Simulation summary

insertion Ti(CH₃)Cl₃(g) + SiCl₂(g) → Ti(SiCl₂CH₃)Cl₃(g); transition-state theory with Eckart tunneling on PBE0-D3(BJ)//ωB97X-D3(BJ) (remark: the same calculation in ωB97M-V missed its lab check on rates; may be far slower at low pressure); log10 k at 100 °C (high-pressure limit, k in cm³ molecule⁻¹ s⁻¹) -13.8; log10 k at 200 °C (high-pressure limit, k in cm³ molecule⁻¹ s⁻¹) -14.0; log10 k at 300 °C (high-pressure limit, k in cm³ molecule⁻¹ s⁻¹) -14.1; log10 k at 400 °C (high-pressure limit, k in cm³ molecule⁻¹ s⁻¹) -14.1
Ge(100)-(2×1) with every dimer capped by one OH and one H, the OH groups aligned on one side of the row, C atom (in C2H6In; bonded to 3 H and In; one of 2 alike) of reacted InMe3 (split into C2H6In (on O) and CH3 (on Ge)), coverage 0.78 per nm²; HSE06 ΔSCF on r2SCAN+rVV10 geometries (remark: not checked against measurements; other products may be lower); C 1s XPS chemical shift vs. gas-phase In(CH3)3 (C bonded to 3 H and In) -0.84 eV
silicon (100) surface in the 2×1 reconstruction with one bromine atom at each end of every dimer, etch step (*Si)2(*SiBr)SiBr + MeOH(g) → (*Si)2(*SiBr)Si(OCH3) + HBr(g) (MeOH replacing Br), 1.18 nm² cell; HSE06-D3(BJ)//r2SCAN+rVV10 (remark: its k-points omit Γ, so the gap may be too wide); calculated electronic gap of the starting thin slab model, counting surface states 1.93 eV; vacuum-referenced highest occupied eigenvalue of the slab prior to the step -6.26 eV; E_LUMO − E_vac of the slab before reaction -4.33 eV; calculated E_LUMO − E_HOMO of the reacted thin slab (surface states counted, any gas product removed) 1.93 eV; highest occupied energy level of the slab relative to vacuum after the reaction step and removal of any gaseous product -6.04 eV; lowest unoccupied energy level of the slab relative to vacuum after the reaction step and removal of any gaseous product -4.11 eV
Sn(CH₃O)₂(CH₃)₂ + CH₃OH → Sn(CH₃O)₃(CH₃) + CH₄ TS (protolysis, gas phase), singlet path; ωB97X-D3(BJ); Sn-C distance (breaking bond) 2.42 Å; MBO of the breaking Sn–C bond 0.62; H-O distance (breaking bond) 1.18 Å; MBO of the breaking H–O bond 0.47; interatomic distance R(Sn-O) of the incipient bond 2.14 Å; Mayer bond order between the bond-forming Sn and O atoms 0.47
rutile (O₂Ti), Y at the Ti position (Y_Ti), charge 0, spin 1/2, about C1 symmetry, nucleus: O with 3 Ti at 1.94 to 2.00 Å, 2.76 Å from the atom with the most spin; r2SCAN on HSE06 geometries (remark: in a test radical the isotropic part was over 25% off the all-electron value); ¹⁷O isotropic hyperfine coupling constant -5.92 MHz; ¹⁷O anisotropic hfi parameter (A∥ − a)/2 -4.69 MHz
aqueous SiF₃-OSiH₃ + OH⁻ reaction (Si–O cleavage, SiO₂ cluster model), 4 further explicit waters, etchant at 1 mol/L, an alternative to the lowest path found, associative path; DLPNO-CCSD(T)/CBS//B3LYP-D4 plus ωB97M-V/SMD solvation (remark: this method missed its lab check; rough, as a constrained structure stands in for a saddle); maximum Gibbs energy rise from the reactants or any minimum to a later transition state at 25 °C 77.1 kJ/mol
SnO₂(110) (rutile, fluorinated, F coverage 9.3 nm⁻²), ligand transfer F* + AlCl2(CH3) → Cl* + AlFCl(CH3), which hands Cl to a top Sn atom (originally bonded to 5 O and 1 F), 1.29 nm² cell; rev-vdW-DF2//r2SCAN+rVV10 (remark: not checked against measurements; sensitive to the slab's thickness); energy of adsorption before the reaction step (negative if bound) -1.16 eV; energy of the adsorbed product state with respect to the separated reactants -1.54 eV; reaction energy ΔE = E(separated products) − E(separated reactants), lowest-energy surface structure found -0.51 eV
Ge₄SSe₃ (P1̄, triclinic), Mo at the Ge position (Mo_Ge), an ordered alloy, on the 2i site with 1 S + 2 Se neighbours at a mean 2.53 Å; DD-RSH-CAM; maximum stable charge state, q_max 1 e
monoclinic O₂Zr, Ru at the Zr position (Ru_Zr), charge +1, spin 3/2, about C1 symmetry, nucleus: O with 1 Ru at 2.04 Å and 3 Zr at 2.21 to 2.51 Å, 2.04 Å from the atom with the most spin; hybrid DFT (HSE06); p-orbital spin population in the atom's PAW sphere 0.071 electrons
In-Ga-Zn oxide (amorphous, 4:1:1 metal atomic ratio), In atom (bonded to 5 O at 2.05 to 2.19 Å) (the lower in coupling of 2 such), defect-free, quenched sample 5; HSE06 on r2SCAN geometries (remark: such values missed their lab check, which had only other elements; a learned potential made the glass; the sign means little, as η is near 1); nuclear quadrupole interaction constant C_Q(¹¹⁵In) -182 MHz
amorphous In-Ga-Zn oxide (In:Ga:Zn = 1:3:2), H atom (neighbours Ga at 1.61 Å (which has 3 O), Zn at 1.84 Å (4 O); nearest O at 2.51 and 2.65 Å) at an O vacancy holding one H (charge +1; as H on metal; the missing O was bonded to 2 Ga and 2 Zn; nearest metals Zn at 1.7 Å, Ga at 1.9 Å, Ga at 2.3 Å, Zn at 2.4 Å and Ga at 3.4 Å); HSE06 on r2SCAN geometries (remark: such values missed their lab check, which had only other elements; a learned potential made the glass); ²H quadrupole coupling constant C_Q 0.074 MHz; quadrupolar asymmetry parameter η_Q 0.31
ZnEt2 adsorbed on β-Si3N4(0001) with 6.0 Cl and 6.0 NH per nm², coverage 0.67 per nm², reacted: split into ZnC2H5Cl (with Cl from the surface, unbound) and C2H5 (on Si), 1 Zn-C bond opened; HSE06-D3//r2SCAN+rVV10 (remark: not checked against measurements; other products may be lower); reactive adsorption energy relative to the gas-phase molecule (negative = exothermic) -1.23 eV